With r²SCAN, we obtain for a Zn atom (bonded to 4 O at 1.88 to 2.04 Å) in non-crystalline In-Zn oxide of metal composition In:Zn = 1:1 (sample 7, generated by quenching, no defect introduced) (remark: such values missed their lab check; a learned potential made the glass) an electric quadrupole interaction constant C_Q(⁶⁷Zn) of -19.6 MHz and an EFG asymmetry parameter η of 0.76.
With r²SCAN, we obtain for a Zn atom (with a share of the trapped electrons; neighbours O at 1.95, 2.01 and 2.04 Å; nearest metal In at 2.60 Å; 4.8 Å from the defect) at interstitial H (charge -1; as a hydroxyl; nearest metals Ga at 2.5 Å, Zn at 2.7 Å, Ga at 2.8 Å, Zn at 2.9 Å and In at 2.9 Å) in amorphous In-Ga-Zn-O (In:Ga:Zn = 1:3:6) (remark: such values missed their lab check; a learned potential made the glass; metals trap two of the electrons, and in HSE06 such forms are almost never as stable as charge +1; includes a lasting rearrangement of the glass) an electric quadrupole interaction constant C_Q(⁶⁷Zn) of 19.1 MHz and an EFG asymmetry parameter η of 0.44.
Calculations on a Zn atom (bonded to 3 O; to 4 O without the defect; 2.40 Å from the defect) at an O vacancy with one H 2.8 Å away (charge -1; as H on metal; the missing O was bonded to 3 In; the metals nearest to the vacant site are In at 1.4 Å, Zn at 2.0 Å, Zn at 2.4 Å, In at 2.5 Å and Zn at 3.2 Å) in amorphous In-Zn oxide (In:Zn = 2:1) with LAK on r²SCAN geometries (remark: such values missed their lab check; a learned potential made the glass; the structure isn't a minimum in HSE06; it may ionize in a larger cell; metals trap two of the electrons, and in HSE06 such forms are almost never as stable as charge +1) yield an electric quadrupole interaction constant C_Q(⁶⁷Zn) of 40.8 MHz.
With LAK on r²SCAN geometries, we obtain for a Zn atom (bonded to 4 O; 2.43 Å from the defect) at an O vacancy holding two H (charge +2; as one H on metal and a hydroxyl; the missing O was bonded to 4 In; nearest metals In at 2.1 Å, In at 2.3 Å, In at 2.3 Å, In at 2.6 Å and Ga at 3.5 Å) in amorphous In-Ga-Zn-O (In:Ga:Zn = 3:1:2) (remark: such values missed their lab check; a learned potential made the glass) an electric quadrupole interaction constant C_Q(⁶⁷Zn) of 16.1 MHz.
Calculations on a Zn atom (bonded to 4 O; 3.31 Å from the defect) at an O vacancy holding one H (charge -1; as H on metal; the missing O was bonded to 1 Ga and 3 Zn; nearest metals Ga at 1.8 Å, Zn at 1.9 Å, Zn at 2.5 Å, Zn at 2.9 Å and Zn at 3.3 Å) in amorphous In-Ga-Zn-O (In:Ga:Zn = 2:1:3) with HSE06 on r²SCAN geometries (remark: such values missed their lab check; a learned potential made the glass; it may ionize in a larger cell; metals trap two of the electrons, and in HSE06 such forms are almost never as stable as charge +1; the sign means little, as η is near 1) yield an electric quadrupole interaction constant C_Q(⁶⁷Zn) of 18.3 MHz.
Calculations on a Zn atom (bonded to 3 O and 1 H; to 4 O without the defect; 1.92 Å from the defect) at an O vacancy holding two H (charge 0; as two H on metals; the missing O was bonded to 4 Zn; nearest metals Zn at 1.6 Å, Zn at 2.1 Å, Zn at 2.1 Å, Zn at 2.7 Å and Zn at 3.5 Å) in non-crystalline Ga-Zn oxide of metal composition Ga:Zn = 1:5 with HSE06 on r²SCAN geometries (remark: such values missed their lab check; a learned potential made the glass; includes a lasting rearrangement of the glass) yield an electric quadrupole interaction constant C_Q(⁶⁷Zn) of 21.6 MHz.
Calculations on a Zn atom (bonded to 5 O; 3.68 Å from the defect) at an O vacancy holding one H (charge +1; as H on metal; the missing O was bonded to 2 In, 1 Ga and 1 Zn; nearest metals In at 2.0 Å, Zn at 2.1 Å, In at 2.4 Å, Ga at 3.0 Å and Ga at 3.3 Å) in amorphous In-Ga-Zn-O (In:Ga:Zn = 1:3:2) with HSE06 on r²SCAN geometries (remark: such values missed their lab check; a learned potential made the glass) yield an electric quadrupole interaction constant C_Q(⁶⁷Zn) of 27.1 MHz.
Calculations on a Zn atom (bonded to 3 O; to 4 O without the defect; 1.71 Å from the defect) at an O vacancy with one H 4.2 Å away (charge -1; as H on metal; the missing O was bonded to 1 In and 2 Ga; the metals nearest to the vacant site are Zn at 1.7 Å, In at 1.8 Å, In at 2.3 Å, In at 2.4 Å and Ga at 3.5 Å) in amorphous In-Ga-Zn-O (In:Ga:Zn = 4:1:1) with r²SCAN (remark: such values missed their lab check; a learned potential made the glass; metals trap two of the electrons, and in HSE06 such forms are almost never as stable as charge +1) yield an electric quadrupole interaction constant C_Q(⁶⁷Zn) of -14.8 MHz and an EFG asymmetry parameter η of 0.71.
Calculations on a Zn atom (bonded to 5 O; to 4 O without the defect; 3.75 Å from the defect) at an O vacancy holding two H (charge 0; as two H on metals; the missing O was bonded to 1 Ga and 2 Zn; nearest metals Ga at 1.9 Å, Zn at 1.9 Å, Zn at 2.1 Å, Zn at 3.1 Å and Ga at 3.3 Å) in amorphous In-Ga-Zn oxide (In:Ga:Zn = 1:1:2) with r²SCAN (remark: such values missed their lab check; a learned potential made the glass) yield an electric quadrupole interaction constant C_Q(⁶⁷Zn) of 13.1 MHz and an EFG asymmetry parameter η of 0.25.
Calculations on a Zn atom (bonded to 4 O; to 5 O without the defect; 2.55 Å from the defect) at interstitial H (charge -1; as a hydroxyl; nearest metals Zn at 2.5 Å, In at 2.7 Å, In at 2.9 Å, In at 2.9 Å and In at 3.1 Å) in non-crystalline In-Zn oxide of metal composition In:Zn = 5:1 with HSE06 on r²SCAN geometries (remark: such values missed their lab check; a learned potential made the glass; it may ionize in a larger cell; metals trap two of the electrons, and in HSE06 such forms are almost never as stable as charge +1; includes a lasting rearrangement of the glass) yield an electric quadrupole interaction constant C_Q(⁶⁷Zn) of -22.5 MHz.
Calculations on a Zn atom (bonded to 4 O at 1.91 to 2.02 Å) (the highest in coupling of 3 such) in amorphous In-Ga-Zn oxide (In:Ga:Zn = 2:1:2) (defect-free, quenched sample 6) with HSE06 on r²SCAN geometries (remark: such values missed their lab check; a learned potential made the glass) yield an electric quadrupole interaction constant C_Q(⁶⁷Zn) of 18.3 MHz.
With HSE06 on r²SCAN geometries, we obtain for a Zn atom (bonded to 4 O; 3.16 Å from the defect) at an O vacancy with one H 2.5 Å away (charge -1; as H on metal; the missing O was bonded to 1 In and 3 Zn; the metals nearest to the vacant site are Zn at 1.5 Å, Zn at 1.7 Å, In at 2.1 Å, Zn at 2.1 Å and Zn at 3.1 Å) in non-crystalline In-Zn oxide of metal composition In:Zn = 1:3 (remark: such values missed their lab check; a learned potential made the glass; it may ionize in a larger cell; metals trap two of the electrons, and in HSE06 such forms are almost never as stable as charge +1; the sign means little, as η is near 1) an electric quadrupole interaction constant C_Q(⁶⁷Zn) of -15.8 MHz.